First-principles data

1. monoclinic zirconium(IV) oxide, O-site C (C_O), charge -1, spin 1/2, on the O site with 4 Zr at a mean 2.21 Å, about C1 symmetry, nucleus: Zr with 6 O at 2.07 to 2.32 Å and 1 C at 2.19 Å, 2.19 Å from the atom with the most spin: HSE06 (remark: this charge is never the stable one; the isotropic part lacks core polarization) axial hyperfine parameter b of ⁹¹Zr (defined by A∥ = a + 2b) -7.34 MHz